First-principles data

## cubic Au1 Mg1 Y1 Zn1 (space group F-43m)
r2SCAN meta-GGA results
Re(ε) at 633 nm: -4.9
imaginary part of the dielectric function at 633 nm: 9.8

## tetragonal Er1 Ni10 Si2 (space group P4/nmm)
r2SCAN meta-GGA results
Re(ε) at 633 nm: -5.5
imaginary part of the dielectric function at 633 nm: 23

## WTeSe (space group C2/m)
r²SCAN+rVV10 results
Re(ε) at 633 nm: 11
imaginary part of the dielectric function at 633 nm: 7.0

## orthorhombic Au2 In1 Sn3 (space group Ibam)
r2SCAN meta-GGA results
Re(ε) at 633 nm: -16
imaginary part of the dielectric function at 633 nm: 18

## tetragonal Co1 Rh1 V1 Zn1 (space group P4mm)
r2SCAN meta-GGA results
Re(ε) at 633 nm: 9.9
imaginary part of the dielectric function at 633 nm: 31

## triclinic Au1 Ga1 Sb1 (space group P-1)
r2SCAN meta-GGA results
Re(ε) at 633 nm: -20
imaginary part of the dielectric function at 633 nm: 30

## tetragonal Al9 Ba1 Cu2 (space group I4₁/amd)
r2SCAN meta-GGA results
Re(ε) at 633 nm: -26
imaginary part of the dielectric function at 633 nm: 26

## orthorhombic Au2 Bi1 Pb1 (space group Amm2)
r2SCAN meta-GGA results
Re(ε) at 633 nm: -16
imaginary part of the dielectric function at 633 nm: 19

## monoclinic Si2 Y2 Zn1 (space group C2/m)
r2SCAN meta-GGA results
Re(ε) at 633 nm: 7.1
imaginary part of the dielectric function at 633 nm: 16

## Sr2Pd3Al5 (space group Ibam)
r2SCAN meta-GGA results
Re(ε) at 633 nm: -11
imaginary part of the dielectric function at 633 nm: 10

## orthorhombic Ir1 Ni1 Zr2 (space group Pmn2₁)
r2SCAN meta-GGA results
Re(ε) at 633 nm: 1.7
imaginary part of the dielectric function at 633 nm: 24

## hexagonal Au1 In1 Sr1 (space group P-6m2)
r2SCAN meta-GGA results
Re(ε) at 633 nm: -10
imaginary part of the dielectric function at 633 nm: 14

## cubic Mn1 V2 W1 (space group F-43m)
r2SCAN meta-GGA results
Re(ε) at 633 nm: 3.9
imaginary part of the dielectric function at 633 nm: 41

## monoclinic Cs1 Pd1 Te1 (space group C2/m)
r²SCAN+rVV10 results
Re(ε) at 633 nm: 3.5
imaginary part of the dielectric function at 633 nm: 2.1

## orthorhombic La1 N2 Nb1 (space group Pnma)
r2SCAN meta-GGA results
Re(ε) at 633 nm: 0.35
imaginary part of the dielectric function at 633 nm: 9.6

## tetragonal Hf1 Mn1 Ru2 (space group P4/mmm)
r2SCAN meta-GGA results
Re(ε) at 633 nm: 6.2
imaginary part of the dielectric function at 633 nm: 21

## trigonal Ba9 Ge3 N2 (space group P-3m1)
r2SCAN meta-GGA results
Re(ε) at 633 nm: 10
imaginary part of the dielectric function at 633 nm: 13

## Ce2Rh3Be (space group R-3m)
r2SCAN meta-GGA results
Re(ε) at 633 nm: 7.9
imaginary part of the dielectric function at 633 nm: 33

## rhombohedral Ga4 Ni1 Rh2 Y1 (space group R-3m)
r2SCAN meta-GGA results
Re(ε) at 633 nm: -3.9
imaginary part of the dielectric function at 633 nm: 15

## D022 VPd3 (space group I4/mmm)
r2SCAN meta-GGA results
Re(ε) at 633 nm: -5.0
imaginary part of the dielectric function at 633 nm: 26

## orthorhombic Hf1 Ir1 Sc2 (space group Cmcm)
r2SCAN meta-GGA results
Re(ε) at 633 nm: -0.68
imaginary part of the dielectric function at 633 nm: 18

## hexagonal C1 Hf1 Sb1 Zr1 (space group P6₃mc)
r2SCAN meta-GGA results
Re(ε) at 633 nm: -5.7
imaginary part of the dielectric function at 633 nm: 19

## Mg4Au5In (space group P4/mmm)
r2SCAN meta-GGA results
Re(ε) at 633 nm: -30
imaginary part of the dielectric function at 633 nm: 15

## tetragonal Al3 Dy1 Zn5 (space group I4/mmm)
r2SCAN meta-GGA results
Re(ε) at 633 nm: -12
imaginary part of the dielectric function at 633 nm: 34